First-principles data

Q: What does r²SCAN give for a (01-18)-oriented GaO$_2$Pb surface (space group R-3m)?
A: The specific surface energy is 0.03 J m-2.

Q: What does r²SCAN give for a (21-31)-oriented Cu$_3$SSe$_3$Ta surface (space group R3m) (remark: may be polar)?
A: The specific surface energy is 0.64 J m-2.

Task: estimate the r²SCAN result for a (3 1 -2)-oriented Hf$_4$MgN$_5$ surface (space group C2/m).
Answer: specific surface energy 1.61 J m-2

Q: What does r²SCAN give for a (0001)-oriented La$_2$RbSe$_3$ surface (space group P6$_3$/mmc)?
A: The specific surface energy is 0.43 J m-2.

Task: estimate the r²SCAN result for a (0 0 1)-oriented Ag$_2$S$_3$SeSnZn surface (space group Cm) (remark: may be polar).
Answer: specific surface energy 0.96 J m-2

Task: estimate the r²SCAN result for a (0 2 1)-oriented InLa$_3$Te$_6$ surface (space group Cmc2$_1$).
Answer: specific surface energy 0.38 J m-2

Q: What does r²SCAN give for the (110) surface of B2AsP (space group I-42d)?
A: The specific surface energy is 1.83 J m-2.

Task: estimate the r²SCAN result for a (1 0 0)-oriented Au$_2$HoZn$_9$ surface (space group I4$_1$/amd).
Answer: specific surface energy 1.25 J m-2